* WTiC2 (P31m), (10-10) surface, 14.8 Å film: DFT (PBEsol) density of states within about 0.2 eV of the Fermi energy 0.448 states/eV per atom
* LaZrCu (Cmcm), (001) surface, 7.4 Å film: r2SCAN meta-GGA density of states within about 0.2 eV of the Fermi energy 1.369 states/eV per atom
* HfAuAl (No. 187), (11-20) facet, 8.8 Å thin film: DFT (PBEsol) density of states within about 0.2 eV of the Fermi energy 0.822 states/eV per atom
* YPtAg2 (I4/mmm), (100) surface, 8.0 Å film: r2SCAN meta-GGA density of states within about 0.2 eV of the Fermi energy 0.481 states/eV per atom
* gallium antimonide (GaSb) (No. 119), (100) facet, 10.9 Å thin film: DFT (PBEsol) density of states within about 0.2 eV of the Fermi energy 0.366 states/eV per atom
* CoPt2 (No. 139), (100) facet, 6.7 Å thin film: DFT (PBEsol) density of states within about 0.2 eV of the Fermi energy 1.140 states/eV per atom, spin polarization near the Fermi level -43.76 %, largest atomic spin magnetic moment 2.096 Bohr magnetons
* MnCuGa, (11-20) film, about 8 Å thick: HISS density of states within about 0.2 eV of the Fermi energy 0.281 states/eV per atom, spin polarization near the Fermi level -22.17 %, largest atomic spin magnetic moment 4.312 Bohr magnetons
* NbAu4 (No. 87), (101) facet, 10.5 Å thin film: HSE06 hybrid DFT density of states within about 0.2 eV of the Fermi energy 0.358 states/eV per atom
* MgScPt (P-62m): r2SCAN+SOC density of states within about 0.2 eV of the Fermi energy 0.677 states/eV per atom
* CaLaZnIn (No. 216), (110) facet, 10.7 Å thin film: HSE06 hybrid DFT (remark: doubtful) density of states within about 0.2 eV of the Fermi energy 0.519 states/eV per atom
* Ni2AuIn (I-4m2): HSE06 hybrid DFT density of states within about 0.2 eV of the Fermi energy 0.343 states/eV per atom, average Fermi velocity 8.196 10⁵ m/s
* BaZn2InSn (No. 129), (100) facet, 9.3 Å thin film: r2SCAN+SOC (remark: doubtful) density of states within about 0.2 eV of the Fermi energy 0.364 states/eV per atom
* BaCoSi (No. 129): HSE03 density of states within about 0.2 eV of the Fermi energy 0.459 states/eV per atom, spin polarization near the Fermi level -35.56 %, largest atomic spin magnetic moment 0.036 Bohr magnetons
* Hf3Zn2In, slab cut parallel to the (101) plane, ~12 Å thick ({301} of the parent tetragonal lattice): HSEsol density of states within about 0.2 eV of the Fermi energy 0.768 states/eV per atom
* PtCuAl (No. 216), (110) facet, 6.1 Å thin film: vdW-DF-cx density of states within about 0.2 eV of the Fermi energy 0.316 states/eV per atom
* PtAl4Ge (No. 123), (101) facet, 10.3 Å thin film: BLYP density of states within about 0.2 eV of the Fermi energy 0.197 states/eV per atom
* YTi2Ir2, slab cut parallel to the (100) plane, about 8 Å thick, orientation given in the ordered crystal's axes, with platinum in place of the outermost iridium: r2SCAN meta-GGA density of states within about 0.2 eV of the Fermi energy 0.864 states/eV per atom, spin polarization near the Fermi level 7.17 %, largest atomic spin magnetic moment 0.815 Bohr magnetons
* YNbSi (P4/nmm), (100) surface, 9.9 Å film: SOGGA density of states within about 0.2 eV of the Fermi energy 1.073 states/eV per atom
* PtSeTe (No. 12), (010) facet, 8.0 Å thin film: mBEEF density of states within about 0.2 eV of the Fermi energy 0.601 states/eV per atom
* Fe3Pd5 (No. 123), (110) facet, 3.8 Å thin film: r2SCAN meta-GGA density of states within about 0.2 eV of the Fermi energy 0.811 states/eV per atom, spin polarization near the Fermi level -56.10 %, largest atomic spin magnetic moment 3.390 Bohr magnetons
* Pd2AsSe (No. 14), (001) facet, 14.2 Å thin film: DFT (PBEsol) density of states within about 0.2 eV of the Fermi energy 0.509 states/eV per atom
* Y2Ni2Se (No. 166), (10-11) facet, 13.4 Å thin film: DFT-LDA density of states within about 0.2 eV of the Fermi energy 0.819 states/eV per atom, largest atomic spin magnetic moment 0.006 Bohr magnetons
* Hf3Zr2Ti2N7 (No. 12), (001) facet, 13.9 Å thin film: rev-vdW-DF2 density of states within about 0.2 eV of the Fermi energy 0.433 states/eV per atom
* TiCu2Al4 (No. 160), (11-20) facet, 7.0 Å thin film: r2SCAN+rVV10 density of states within about 0.2 eV of the Fermi energy 0.517 states/eV per atom